First-principles data

According to r2SCAN+U, FrMnMo$_2$O$_8$ (space group C2/m) has a splitting between the top valence band and the next same-spin band of 0.94 eV.

According to r²SCAN, Mg$_2$Ni$_2$RuZn$_5$ (space group P4/mbm) has a calculated E$_{gap}$ of 0.00 eV.

According to r2SCAN+rVV10, C$_{10}$H$_{20}$Cl$_2$N$_2$O$_2$Si$_2$ (space group P2$_1$/c) has an electric field gradient V$_{zz}$ at N of -7.45 ×10²¹ V/m², an EFG asymmetry parameter η at the N site of 0.18, a N quadrupolar coupling constant C$_Q$ (absolute value) of 3.68 MHz, a highest N NQR frequency of 2.92 MHz, an electric field gradient V$_{zz}$ at Si of 11.1 ×10²¹ V/m² and an EFG asymmetry parameter η at the Si site of 0.19.

At the r²SCAN level, ScZr$_4$Se$_8$ (space group R$\bar{3}$m) (remark: metallic, and in good metals electrons carry most of the heat) shows a B/G of 1.49, a speed of longitudinal sound waves of 4.43 km s⁻¹, a transverse elastic wave velocity v$_t$ of 2.64 km s⁻¹, an average speed of sound of 2.92 km s⁻¹, a T$_D$ of 300 K and a minimum lattice thermal conductivity κ$_{min}$ of 0.65 W/mK.

According to r²SCAN, Ca$_2$IrAu$_3$Ga$_4$ (space group P$\bar{4}$m2) has an electric field gradient V$_{zz}$ at Ca of 0.85 ×10²¹ V/m², an EFG asymmetry parameter η at the Ca site of 0.57, a Ca quadrupolar coupling constant C$_Q$ (absolute value) of 0.836 MHz and a highest Ca NQR frequency of 0.173 MHz.

According to r2SCAN+rVV10, bismuth monophosphide (space group C2/m) has an electric field gradient V$_{zz}$ at Bi of 48.7 ×10²¹ V/m², an EFG asymmetry parameter η at the Bi site of 0.17, a Bi quadrupolar coupling constant C$_Q$ (absolute value) of 497 MHz, a highest Bi NQR frequency of 82.6 MHz, an electric field gradient V$_{zz}$ at P of 4.13 ×10²¹ V/m² and an EFG asymmetry parameter η at the P site of 0.80.

At the r2SCAN+rVV10 level, Tl$_3$GdI$_6$ (space group C2) shows an abs(m$_{spin}$) on Gd (SOC) of 6.99 μB and a net spin magnetic moment including spin–orbit interaction of 6.98 μB per formula unit.

According to r2SCAN+rVV10, (SBr3)(AsF6) (space group P21/c) has a first-neighbor distance r(As–F) of 1.73 angstrom and a first-neighbor distance r(S–Br) of 2.16 angstrom.